Simulation summary

Q: What does r2SCAN+rVV10 give for Pb3Bi2Te6 (space group Fddd)?
A: The lowest optical phonon frequency is -41 1/cm and the maximum zone-center phonon frequency with LO-TO splitting is 125 1/cm.

Q: What does r2SCAN+U give for FeBe3O4 (space group P-43m)?
A: The lowest optical phonon frequency is 172 1/cm.

Task: estimate the r2SCAN result for Pb13Ga2Y5 (space group Pm).
Answer: lowest optical phonon frequency 31 1/cm, frequency of the highest optical mode at q = 0 neglecting LO–TO splitting 143 1/cm and vibrational frequency of yttrium moving in phase with its own copies 95 1/cm

Q: What does r2SCAN give for In2Cd11Na (space group Ibam)?
A: The lowest optical phonon frequency is -28 1/cm and the frequency of the highest optical mode at q = 0 neglecting LO–TO splitting is 153 1/cm.

Task: estimate the r2SCAN+U result for ferric niobate (FeNbO4) (space group P-421m).
Answer: lowest optical phonon frequency 81 1/cm

Q: What does r2SCAN give for Be11Si7O22N2 (space group P1)?
A: The lowest optical phonon frequency is 163 1/cm and the negative-permittivity bandwidth in the 770–1250 cm⁻¹ range is 98 1/cm.

Task: estimate the r2SCAN+rVV10 result for PbGeTe2 (space group R3m).
Answer: lowest optical phonon frequency 31 1/cm and maximum zone-center phonon frequency with LO-TO splitting 153 1/cm

Task: estimate the r2SCAN+U result for Cu2Ti3O8 (space group C2/m).
Answer: lowest optical phonon frequency 95 1/cm

Q: What does r2SCAN+U give for CaMn(CO3)2 (space group P-3)?
A: The lowest optical phonon frequency is 94 1/cm.

Task: estimate the r2SCAN result for VBO4 (space group C2221).
Answer: lowest optical phonon frequency -50 1/cm

Q: What does r2SCAN+rVV10 give for ZrPb6Te8 (space group Fm-3m)?
A: The lowest optical phonon frequency is 18 1/cm and the maximum zone-center phonon frequency with LO-TO splitting is 157 1/cm.

Q: What does r2SCAN+rVV10 give for cesium triiodogermanate (CsGeI3) (space group R3m)?
A: The lowest optical phonon frequency is 32 1/cm, the maximum zone-center phonon frequency with LO-TO splitting is 169 1/cm and the vibrational frequency of cesium moving in phase with its own copies is 34 1/cm.

Q: What does r2SCAN+rVV10 give for thallium bismuth ditelluride (TlBiTe2) (space group Fd-3m)?
A: The lowest optical phonon frequency is 27 1/cm and the maximum zone-center phonon frequency with LO-TO splitting is 123 1/cm.

Task: estimate the r2SCAN+rVV10 result for V7SbO20 (space group P1).
Answer: lowest optical phonon frequency -50 1/cm